Formula, Symmetry, System, Functional, Remark, Highest zone-center phonon [cm-1]
Mg3ZnO4, Pmm2, at 12 GPa, PBEsol, without LO-TO splitting, 611
Pb3SnS4, Amm2, -, rVV10, without LO-TO splitting, 236
ordered Mg0.5Zn0.5O, P4/mmm, -, PBEsol, without LO-TO splitting, 497
BeCdHgS3, Cm, -, PET-OMAD-S+D3(BJ) (machine-learned potential), without LO-TO splitting, 562